First-principles data

Calculations on an O atom (of a hydroxyl; neighbours Ga at 1.95 Å (which has 4 O), Ga at 2.24 Å (5 O), In at 2.24 Å (6 O); H at 0.995 Å; 0.99 Å from the defect) at interstitial H (charge +1; as a hydroxyl; nearest metals Ga at 2.4 Å, Ga at 2.5 Å, Ga at 2.6 Å, In at 2.8 Å and Ga at 2.8 Å) in In-Ga-O in the amorphous phase (In:Ga at. ratio 1:5) with LAK with a full core hole on r2SCAN geometries (remark: such values missed their lab check; a learned potential made the glass) yield an O K-edge absorption onset shift relative to the same atom without the defect of 2.07 eV and an O K-edge XANES centroid shift (same atom, with defect minus without) of 1.26 eV.